First-principles data

* Sr$_{3}$Hf$_{2}$SnO$_{9}$ in P$\bar{3}$m1, (0001) in-plane biaxial strain of +1.6%: PET-OMAD-S (machine-learned potential) E$_{strain}$ 6.244 meV/atom, mean in-plane stress (negative in compression) 4.536 GPa
* ZnSnF$_{6}$ in Pm, (100) in-plane biaxial strain of -1.5%: r2SCAN+rVV10 E$_{strain}$ 2.674 meV/atom, mean in-plane stress (negative in compression) -2.205 GPa
* Ge$_{7}$Si in P3m1, -0.75% [11$\bar{2}$0] uniaxial strain: Tersoff (force field) E$_{strain}$ 0.566 meV/atom, axial stress under uniaxial loading (tensile positive) -1.076 GPa
* Hg$_{2}$SSe in P3m1, (0001) in-plane biaxial strain of -3%: SevenNet-0 (machine-learned potential) E$_{strain}$ 11.21 meV/atom, mean in-plane stress (negative in compression) -2.061 GPa